{"formula": "bare (101̄0) face of GaN", "case": "Cl atom (bonded to Si, and to Ga of the surface) of intact adsorbed SiMe3Cl, coverage 1.01 per nm²", "xc": "r2SCAN ΔSCF on r2SCAN+rVV10 geometries", "remark": "its lab check passed, but had no case like this; at best metastable, as a reacted form is lower", "Cl 2p3/2 core ionization energy (relative to the vacuum level of the surface with no adsorbate, calibrated using one experimental peak) [eV]": 205.42}
{"formula": "bare Al(111)", "case": "Cl atom (bonded to Si, and to Al of the surface; one of 2 alike) of intact adsorbed SiHCl3, coverage 0.91 per nm²", "xc": "r2SCAN ΔSCF on r2SCAN+rVV10 geometries", "remark": "its lab check passed, but had no case like this; partly dissociated, with a bond stretched by over 18%; at best metastable, as a reacted form is lower", "Cl 2p3/2 BE (vs. E_F, one-point calibration to experiment) [eV]": 198.74}
{"formula": "Si(111) surface with each outermost Si atom capped by one Cl atom", "case": "Cl atom (bonded to Si of the surface) of reacted ClF3 (split into Cl (on Si), 2 × F (on Si) and Cl2FSi (with Cl2Si from the slab, with no bond to the surface)), coverage 0.87 per nm²", "xc": "PBEsol ΔSCF on r2SCAN+rVV10 geometries", "remark": "other products may be lower", "Cl 2p3/2 core ionization energy (relative to the vacuum level of the surface with no adsorbate, calibrated using one experimental peak) [eV]": 204.36}
{"formula": "clean Cu(111) surface", "case": "Cl atom (bonded to P; one of 3 alike) of intact adsorbed POCl3, coverage 1.14 per nm²", "xc": "r2SCAN ΔSCF on r2SCAN+rVV10 geometries", "remark": "its lab check passed, but had no case like this; at best metastable, as a reacted form is lower", "Cl 2p3/2 BE (vs. E_F, one-point calibration to experiment) [eV]": 200.49}